Crystal & Case & Functional & Remark & Change in the same atom's Si 2p binding energy on introducing the defect [eV] \\
\hline
bilayer of a-HfO2 on top of a-SiO2 & Si atom (bonded to 4 O at 1.61 to 1.66 Å; 3.8 Å from the defect's centre; 0.8 Å into the amorphous SiO2 from the interface) at interstitial O (charge 0; 1.8 Å into the amorphous HfO2 from the interface) in a stack & HSE06 ΔSCF & atoms' shifts narrowly missed their lab check; one small model of the interface; includes a wider rearrangement of the stack; atoms move off their sites; the frozen core made Si's shifts 12% too large in test molecules & 0.17 \\